{"formula": "conversion of adsorbed CH3N(CH3)CH2C(CH3)O and adsorbed oxygen into adsorbed CH3N(CH3)CH2C(CH2)O and adsorbed OH on Cu(111)", "xc": "harmonic transition-state theory on optB88-vdW//rev-vdW-DF2", "remark": "the same calculation in rev-vdW-DF2 missed its lab check on barriers", "log10 of the reverse rate constant in s⁻¹ at 300 °C, per site at unit coverages": 9.4}
{"formula": "inward chlorine diffusion at NiSi2(111) (Si-terminated)", "case": "2.0 Cl atoms/nm², from its most stable site on the surface to that up to 2.58 Å deep", "xc": "BEEF-vdW on rescaled rev-vdW-DF2 geometries", "remark": "not checked against measurements; a lower route may have been missed; the saddle leads to a state with a displaced host atom", "overall electronic energy barrier (w/o ZPVE) [eV]": 5.94}
{"formula": "(-111)-oriented β-ZrF4 surface", "case": "reaction Zr* + TMEDA(g) → Zr(TMEDA)* (TMEDA = tetramethylethylenediamine) at a top Zr atom (originally bonded to 6 F), 1.80 nm² cell", "xc": "RPBE//r2SCAN+rVV10", "remark": "not checked against measurements", "reaction energy ΔE for taking up the ligand [eV]": 0.20}
{"formula": "Cl-covered W(110) at a coverage of 7.1 Cl atoms/nm², starting from the clean surface", "case": "reaction Cl(g) → Cl(surface), 0.85 nm² cell", "xc": "rev-vdW-DF2//r2SCAN+rVV10", "remark": "r2SCAN+rVV10 missed its lab check", "average reaction energy from zero to this coverage [eV]": -4.10}
{"formula": "zinc-blende GeSi", "sg": "F-43m", "case": "Fe on Ge's site, ordered model, neutral, 1e20 defects/cm³", "xc": "HSE06 (partly with r2SCAN force constants) + T-matrix and Boltzmann transport", "remark": "the same calculation in r2SCAN missed its lab check; from a small supercell, whose images affect the defect strongly; the real, disordered material conducts heat much less well", "lattice thermal conductivity at room temperature with a boundary scattering length of 20 nm [W/(m K)]": 9.23, "lattice thermal conductivity at room temperature with a boundary scattering length of 100 nm [W/(m K)]": 22.2, "lattice thermal conductivity at room temperature with a boundary scattering length of 1000 nm [W/(m K)]": 46.6}
{"formula": "zinc blende indium arsenide", "sg": "F-43m", "case": "substitutional Sb impurity at the As site, neutral, 1e20 defects/cm³", "xc": "r2SCAN + T-matrix and Boltzmann transport", "remark": "this method missed its lab check; the host's gap nearly or wholly closes in this functional", "200 K lattice thermal conductivity [W/(m K)]": 29.9, "400 K lattice thermal conductivity [W/(m K)]": 14.3, "600 K lattice thermal conductivity [W/(m K)]": 8.98}
{"formula": "(0001) face of ruthenium with 25% of its hcp hollows filled by oxygen in a 2×2 superstructure", "case": "intact adsorbed 1,2,4-triazole, coverage 0.99 per nm²", "xc": "r2SCAN on r2SCAN+rVV10 geometries", "post-adsorption work function φ [eV]": 4.72}
{"formula": "tetragonal (P42/nmc) ZrO2 with Y on 6.25% of the cation sites and Nb on 6.25% of the cation sites", "case": "clamped to the polar phase's (001) plane at 0% biaxial strain, in its own lowest orientation, one quasi-random Zr28Y2Nb2O64 cell", "xc": "DFT-LDA", "remark": "the same calculation in r2SCAN+rVV10 missed its lab check", "total energy relative to the ferroelectric orthorhombic (Pca2_1) film [meV per formula unit]": 10.1}
{"formula": "amorphous In-Zn oxide (In:Zn = 2:1)", "case": "O atom (bonded to 4 In; 3.21 Å from the defect) at an O vacancy holding one H (charge -1; as H on metal; the missing O was bonded to 3 In and 1 Zn; nearest metals Zn at 1.8 Å, In at 1.8 Å, In at 2.2 Å, Zn at 2.9 Å and In at 3.2 Å)", "xc": "LAK on r2SCAN geometries", "remark": "such values missed their lab check; a learned potential made the glass; it may ionize in a larger cell; metals trap two of the electrons, and in HSE06 such forms are almost never as stable as charge +1", "¹⁷O quadrupolar coupling constant C_Q [MHz]": -2.09}
{"formula": "zinc-blende GaAs", "sg": "F-43m", "case": "Si on As's site, charge -1, no free-carrier scattering, 1e20 defects/cm³, 300 K, relaxation-time approximation", "xc": "HSE06 (partly with r2SCAN force constants) + T-matrix and Boltzmann transport", "remark": "the same calculation in r2SCAN missed its lab check on dopants that give free carriers; the defect's scattering is probably a little low", "ν at 50% cumulative κL [THz]": 1.7, "MFP at the 50% point of the phonon thermal conductivity accumulation function [nm]": 250}
{"formula": "V2N", "sg": "P-31m", "case": "Ru migration by the vacancy mechanism, on V's site, paired with a vacancy of V", "xc": "HSE06 on r2SCAN geometries", "remark": "not checked against measurements; a lower path may be missing; a hybrid on so coarse a k-mesh is unreliable in a metal; activation energies built on it missed their lab check", "in-plane migration barrier, (001) plane [eV]": 0.60}
{"formula": "β-gallium oxide", "sg": "C2/m", "case": "substitutional Cr impurity at the Ga site, octahedral Ga site, neutral, 3 unpaired electrons, 1e20 defects/cm³", "xc": "HSE06 (partly with r2SCAN force constants) + T-matrix and Boltzmann transport", "remark": "the same calculation in r2SCAN missed its lab check; leaves out scattering by the defect's spin or reorientation; the longest shear waves are probably too slow", "avg. phonon-defect scattering rate (ΔM only, f = 1 THz) [ns⁻¹]": 0.0050}
{"formula": "gas-phase dissociation BH(NMe2) → BH + NMe2", "xc": "B2GP-PLYP-D3(BJ)//ωB97X-D3(BJ)", "remark": "not checked against measurements", "0 K bond dissociation energy [eV]": 4.75}
{"formula": "non-defect Al-O bond near the interface of a-InGaZn4O7 covered by a-Al2O3", "case": "2.9 Å into the amorphous Al2O3 from interface 1, total charge 0, reaction: Al-O + H2 → Al-H + H-O", "xc": "r2SCAN+rVV10", "remark": "one path at one site in one model; the reactants have a lower arrangement; not checked against measurements", "initial-state energy relative to the isolated neutral site and gas-phase H2 [eV]": 1.07}
{"formula": "α-cristobalite SiO2(101) with 4.9 single silanols per nm²", "case": "etch step (*O)2(*S)SiF + HF(g) + HF(g) → (*O)(*S)SiF2 + *OH + HF(g) (HF breaking the Si-O back bond, with a second HF as the proton's relay; S in place of one of the site's O neighbours), 1.63 nm² cell", "xc": "rev-vdW-DF2//r2SCAN+rVV10", "remark": "r2SCAN+rVV10 missed its lab check on barriers; a higher saddle may lie on the way", "activation energy from the adsorbed state [eV]": 1.65, "transition-state energy relative to the separated reactants [eV]": 0.41, "backward barrier from the adsorbed product state [eV]": 0.81}
{"formula": "an O vacancy in amorphous In-Zn oxide (In:Zn = 1:5)", "case": "mean over samples", "xc": "HSE06 (relaxed in HSE06)", "remark": "a learned potential made the glass; not checked against measurements", "Em (long-range, from the deepest site), q = +2 [eV]": 1.34}
{"formula": "rhodium", "sg": "Fm-3m", "case": "hop of a single Mg impurity into an adjacent Rh vacancy, 2.69 Å jump with fractional vector 0, 0.5, 0.5", "xc": "RPBE", "remark": "not checked against measurements", "saddle-point energy relative to the initial state [eV]": 0.55}
{"formula": "neutral Kr atom interacting with a neutral Ag atom in vacuum", "case": "lowest electronic state found, relative to the separate atoms", "xc": "scalar-relativistic ωB97M-V", "remark": "not checked against measurements", "interaction energy at a separation of 1.3 Å [eV]": 52.93, "interaction energy at a separation of 1.4 Å [eV]": 35.21, "interaction energy at a separation of 1.5 Å [eV]": 23.52, "interaction energy at a separation of 1.6 Å [eV]": 15.73, "interaction energy at a separation of 1.8 Å [eV]": 7.060, "interaction energy at a separation of 2 Å [eV]": 3.205}
{"formula": "fluorinated rutile SnO2(110) surface (4.7 terminal and 4.7 bridging F per nm²) after adsorption of 1.6 HF per nm²", "case": "reaction HF(g) → HF(surface, split or whole), 1.29 nm² cell", "xc": "HSE06//r2SCAN+rVV10", "remark": "not checked against measurements; sensitive to the slab's thickness", "average reaction energy from zero to this coverage [eV]": -0.25, "incremental reaction energy, averaged from 0.8 per nm² up to this coverage [eV]": -0.26}
{"formula": "amorphous HfO2 with 6.7 F per nm²", "case": "reaction Hf* + NH3(g) → Hf(NH3)* at a top Hf atom (originally bonded to 5 F and 1 O), 1.19 nm² cell", "xc": "ωB97M-V//r2SCAN+rVV10", "remark": "not checked against measurements; a state may be metastable; one patch of a glass that a learned potential made; the surface is metastable, as it has a lower form", "reaction energy ΔE for taking up the ligand [eV]": -1.48}
{"formula": "F on O's site in amorphous In-Ga oxide (In:Ga = 1:1)", "case": "at an O site originally bonded to Ga at 1.84 Å, Ga at 1.84 Å, In at 2.18 Å, Fermi level at the conduction band minimum, against ½F2 and ½O2", "xc": "HSE06 (relaxed in HSE06)", "remark": "a learned potential made the glass; not checked against measurements; one site in one model", "formation energy in charge state +1 [eV]": -0.25, "formation energy in charge state -1 [eV]": 0.97}
{"formula": "rutile germanium dioxide", "case": "substitutional Si impurity at the Ge site", "xc": "DD-RSH-CAM", "emission FWHM at room temperature for electron capture in charge state +1 [eV]": 0.81}
{"formula": "InGaZnO4 (amorphous, low density, 5.53 g/cm³)", "case": "O atom (bonded to 2 In and 1 Zn; to 3 In and 1 Zn without the defect; 2.66 Å from the defect) at an O vacancy holding one H (charge +1; as H on metal; the missing O was bonded to 4 In; nearest metals In at 2.2 Å, In at 2.3 Å, In at 2.5 Å, In at 2.5 Å and Ga at 3.5 Å)", "xc": "HSE06 on r2SCAN geometries", "remark": "such values missed their lab check; a learned potential made the glass", "¹⁷O quadrupolar coupling constant C_Q [MHz]": 4.84}
{"formula": "TiN(111), with a full layer of O in the places of the next N, after adsorbing 3.2 Cl per nm²", "case": "reaction 1/2 Cl2(g) → Cl(surface), 0.93 nm² cell", "xc": "rev-vdW-DF2//r2SCAN+rVV10", "remark": "not checked against measurements; a rebuilt layer, which a real surface needn't reach", "average reaction energy from zero to this coverage [eV]": -1.92}